Calculated properties

crystal	symmetry	system	functional	surface energy [J m-2]
HfNbN2(010)	C2/m	7.7 Å slab	MACE-MPA-0 (machine-learned potential)	2.0